{"compound": "Ni2GeSi", "space_group": "P21/m", "method": "PBE", "shortest distance between two atoms [Å]": 2.286}
{"compound": "yttrium orthoniobate", "space_group": "P2/c", "method": "PBEsol", "shortest distance between two atoms [Å]": 1.859}
{"compound": "PtCuAl2", "space_group": "P21", "method": "PBEsol", "shortest distance between two atoms [Å]": 2.516}
{"compound": "Pb5S2Se3", "space_group": "C2/m", "method": "PBE", "shortest distance between two atoms [Å]": 3.011}
{"compound": "(001) rock salt muriate of potash surface", "space_group": "Fm-3m", "system": "15.6 Å film", "method": "PBEsol", "remark": "doubtful", "shortest distance between two atoms [Å]": 3.091}
{"compound": "LiH", "space_group": "Fm-3m", "system": "(110) surface, 18.3 Å film", "method": "PBEsol", "remark": "doubtful", "shortest distance between two atoms [Å]": 1.897}
{"compound": "In2AlGaP4", "space_group": "Cm", "method": "r2SCAN", "shortest distance between two atoms [Å]": 2.357}
{"compound": "Al5InN6", "space_group": "C2/m", "method": "PBEsol", "shortest distance between two atoms [Å]": 1.967}
{"compound": "BiSb3S2Te4", "space_group": "Cm", "method": "PBE", "shortest distance between two atoms [Å]": 2.596}
{"compound": "Mg2Zn4S3Te3", "space_group": "Cm", "method": "r2SCAN", "shortest distance between two atoms [Å]": 2.340}
{"compound": "CdHg2ZnS4", "space_group": "Cm", "method": "PBE", "shortest distance between two atoms [Å]": 2.357}
{"compound": "Ni3Sn4", "space_group": "C2/m", "method": "PBEsol", "shortest distance between two atoms [Å]": 2.517}
{"compound": "BaLa2ZrO6", "space_group": "P21/c", "method": "PBEsol", "shortest distance between two atoms [Å]": 2.080}
{"compound": "Pb4SSeTe2", "space_group": "C2/m", "method": "PBEsol", "shortest distance between two atoms [Å]": 2.985}
{"compound": "Sc3AlN4", "space_group": "C2/m", "method": "r2SCAN", "shortest distance between two atoms [Å]": 2.128}
{"compound": "Sr4CuCoN4", "space_group": "C2/m", "method": "r2SCAN", "shortest distance between two atoms [Å]": 1.669}